Calculated properties

## S3Se3V2Zr (P3m1)
rMS-RPBEl results
near-Fermi-level density of states (DOS, window half-width ≈ 0.2 eV): 0.365 states/eV per atom
spin polarization around the Fermi energy: 79.09 %
max. atomic spin moment m_s: 1.344 μB

## Mg3AuN (Pm-3m)
DFT (r2SCAN) results
near-Fermi-level density of states (DOS, window half-width ≈ 0.2 eV): 0.259 states/eV per atom
orientationally averaged unscreened plasma frequency: 5.128 eV
(ρλ)_avg over directions: 15.34 10⁻¹⁶ Ω m²

## N4NbTiZr2 (P3m1)
r2SCAN+SOC results
near-Fermi-level density of states (DOS, window half-width ≈ 0.2 eV): 0.400 states/eV per atom

## La3OSc (Pm-3m)
DFT (r2SCAN) results
near-Fermi-level density of states (DOS, window half-width ≈ 0.2 eV): 0.861 states/eV per atom
Voigt–Reuss–Hill shear modulus: 31.70 GPa
E_VRH: 80.45 GPa
single-crystal elastic constant C11: 92.69 GPa
single-crystal elastic constant C12: 40.69 GPa
single-crystal elastic constant C44: 36.19 GPa

## AgAuCaPd (I-4m2)
GAM results
near-Fermi-level density of states (DOS, window half-width ≈ 0.2 eV): 0.283 states/eV per atom
average band velocity magnitude at E_F: 8.723 10⁵ m/s
orientationally averaged unscreened plasma frequency: 5.583 eV
intraband plasma frequency ω_p (E ∥ ab): 5.385 eV
c-axis unscreened plasma energy: 5.960 eV
(ρλ)_avg over directions: 14.33 10⁻¹⁶ Ω m²

## NiPdPt8 (P4/m)
HSEsol results
near-Fermi-level density of states (DOS, window half-width ≈ 0.2 eV): 0.520 states/eV per atom
spin polarization around the Fermi energy: -31.13 %
max. atomic spin moment m_s: 1.419 μB

## Co2MgNb (P4/mmm), constrained to the MgNbPt2 lattice
r2SCAN-L results
near-Fermi-level density of states (DOS, window half-width ≈ 0.2 eV): 0.972 states/eV per atom

## IrPdSi (F-43m)
DFT (r2SCAN) results
near-Fermi-level density of states (DOS, window half-width ≈ 0.2 eV): 0.345 states/eV per atom
average band velocity magnitude at E_F: 8.713 10⁵ m/s
Voigt–Reuss–Hill shear modulus: 83.78 GPa
E_VRH: 224.1 GPa
single-crystal elastic constant C11: 417.3 GPa
single-crystal elastic constant C12: 135.6 GPa

## CoGaHfMg (F-43m)
DFT (LDA) results
near-Fermi-level density of states (DOS, window half-width ≈ 0.2 eV): 0.578 states/eV per atom
average band velocity magnitude at E_F: 3.029 10⁵ m/s

## MgSc2Zr (P4/mmm)
hybrid DFT (HSE06) results
near-Fermi-level density of states (DOS, window half-width ≈ 0.2 eV): 0.720 states/eV per atom
average band velocity magnitude at E_F: 3.014 10⁵ m/s

## Cu2PSe4 (I-42m)
hybrid DFT (HSE06) results
near-Fermi-level density of states (DOS, window half-width ≈ 0.2 eV): 0.715 states/eV per atom

## Co2HfSi2 (I4/mmm), +1.5% biaxial strain in the (100) plane, other dimensions held
TM results
near-Fermi-level density of states (DOS, window half-width ≈ 0.2 eV): 0.461 states/eV per atom
energy relative to the unstrained structure: 8.594 meV per atom
average in-plane normal stress (+ tensile, − compressive): 6.944 GPa

## C3Pb7 (Imm2)
DFT (LDA) results
near-Fermi-level density of states (DOS, window half-width ≈ 0.2 eV): 0.386 states/eV per atom

## Al2Hf6Pt (P-62m), under 2 GPa pressure
DFT (r2SCAN) results
near-Fermi-level density of states (DOS, window half-width ≈ 0.2 eV): 0.725 states/eV per atom

## Al2NiRuTi2 (P-6m2)
DFT (PBEsol) results
near-Fermi-level density of states (DOS, window half-width ≈ 0.2 eV): 0.758 states/eV per atom
Voigt–Reuss–Hill shear modulus: 49.00 GPa
E_VRH: 133.5 GPa
single-crystal elastic constant C11: 277.8 GPa
single-crystal elastic constant C12: 143.5 GPa
single-crystal elastic constant C13: 95.79 GPa

## Ni2Ga2Al (P-3m1), +0.5% biaxial strain in the (0001) plane
TPSS results
near-Fermi-level density of states (DOS, window half-width ≈ 0.2 eV): 0.279 states/eV per atom

## Zr3C2N (P-3m1)
r2SCAN-L results
near-Fermi-level density of states (DOS, window half-width ≈ 0.2 eV): 0.178 states/eV per atom

## SrLa2Hg3 (P4/mmm)
hybrid DFT (HSE06) results
near-Fermi-level density of states (DOS, window half-width ≈ 0.2 eV): 0.772 states/eV per atom

## CoFeSiTi (F-43m), (001) biaxial strain, ε = +1.5%
MS-B86bl results
near-Fermi-level density of states (DOS, window half-width ≈ 0.2 eV): 0.414 states/eV per atom
average band velocity magnitude at E_F: 2.564 10⁵ m/s
spin polarization around the Fermi energy: 100 %
max. atomic spin moment m_s: 0.673 μB
energy relative to the unstrained structure: 3.336 meV per atom
average in-plane normal stress (+ tensile, − compressive): 3.216 GPa

## ZrTaSnS6 (P3m1), on the lattice of ZrTaSnSe6
SOGGA results
near-Fermi-level density of states (DOS, window half-width ≈ 0.2 eV): 0.332 states/eV per atom

## NiAl2 (I4/mcm)
DFT (r2SCAN) results
near-Fermi-level density of states (DOS, window half-width ≈ 0.2 eV): 0.353 states/eV per atom
orientationally averaged unscreened plasma frequency: 7.018 eV
intraband plasma frequency ω_p (E ∥ ab): 7.701 eV
c-axis unscreened plasma energy: 5.399 eV
(ρλ)_avg over directions: 8.979 10⁻¹⁶ Ω m²
in-plane ρλ product: 7.530 10⁻¹⁶ Ω m²

## Ag2AlPd2 (I4/mmm)
DFT (r2SCAN) results
near-Fermi-level density of states (DOS, window half-width ≈ 0.2 eV): 0.249 states/eV per atom

## Al3YZn2 (P6/mmm)
DFT (r2SCAN) results
near-Fermi-level density of states (DOS, window half-width ≈ 0.2 eV): 0.382 states/eV per atom
orientationally averaged unscreened plasma frequency: 5.817 eV
intraband plasma frequency ω_p (E ∥ ab): 5.676 eV
c-axis unscreened plasma energy: 6.091 eV
(ρλ)_avg over directions: 11.30 10⁻¹⁶ Ω m²
in-plane ρλ product: 12.09 10⁻¹⁶ Ω m²

## NiRh5 (P4/mmm)
r2SCAN-L results
near-Fermi-level density of states (DOS, window half-width ≈ 0.2 eV): 1.499 states/eV per atom

## GaHf2Zn (Fm-3m)
vdW-DF3-opt2 results
near-Fermi-level density of states (DOS, window half-width ≈ 0.2 eV): 0.855 states/eV per atom
average band velocity magnitude at E_F: 3.723 10⁵ m/s

## Ta8Cd (I4/mmm)
DFT (PBEsol) results
near-Fermi-level density of states (DOS, window half-width ≈ 0.2 eV): 0.889 states/eV per atom
Voigt–Reuss–Hill shear modulus: 33.47 GPa
E_VRH: 94.93 GPa
single-crystal elastic constant C11: 213.4 GPa
single-crystal elastic constant C12: 211.9 GPa
single-crystal elastic constant C13: 154.5 GPa

## NbZn6Zr (P4/mmm)
TPSS results
near-Fermi-level density of states (DOS, window half-width ≈ 0.2 eV): 0.512 states/eV per atom

## AgLa2Zn3 (Cm)
SG4 results
near-Fermi-level density of states (DOS, window half-width ≈ 0.2 eV): 0.851 states/eV per atom

## SrCa2LiN (P4/mmm)
DFT (LDA) results
near-Fermi-level density of states (DOS, window half-width ≈ 0.2 eV): 0.732 states/eV per atom
orientationally averaged unscreened plasma frequency: 3.231 eV
intraband plasma frequency ω_p (E ∥ ab): 3.164 eV
c-axis unscreened plasma energy: 3.361 eV
(ρλ)_avg over directions: 18.97 10⁻¹⁶ Ω m²
in-plane ρλ product: 20.21 10⁻¹⁶ Ω m²

## Hf2NbS3Te3 (P3m1)
EV93 results
near-Fermi-level density of states (DOS, window half-width ≈ 0.2 eV): 0.503 states/eV per atom

## Ga2Pt2Zn (P-3m1)
DFT (r2SCAN) results
near-Fermi-level density of states (DOS, window half-width ≈ 0.2 eV): 0.270 states/eV per atom
orientationally averaged unscreened plasma frequency: 6.625 eV
intraband plasma frequency ω_p (E ∥ ab): 7.001 eV
c-axis unscreened plasma energy: 5.799 eV
(ρλ)_avg over directions: 11.40 10⁻¹⁶ Ω m²
in-plane ρλ product: 10.30 10⁻¹⁶ Ω m²

## MgZr (P4/nmm)
PBEsol+SOC results
near-Fermi-level density of states (DOS, window half-width ≈ 0.2 eV): 0.662 states/eV per atom
average band velocity magnitude at E_F: 4.186 10⁵ m/s